LAK on r2SCAN geometries run on amorphous InGaZnO₄ (a-InGaZnO₄), In atom (with a share of the trapped electrons; neighbours O at 2.06, 2.22, 2.23, 2.29 and 2.53 Å; nearest metal In at 2.82 Å; 2.01 Å from the defect) at an O vacancy (charge 0; the missing O was bonded to 3 In and 1 Ga; nearest metals In at 1.9 Å, In at 2.0 Å, In at 2.5 Å, Ga at 2.5 Å and Ga at 2.9 Å) (remark: such values missed their lab check, which had only other elements; a learned potential made the glass) finished: ¹¹⁵In quadrupolar coupling constant C_Q = 160 MHz, electric field gradient asymmetry parameter = 0.80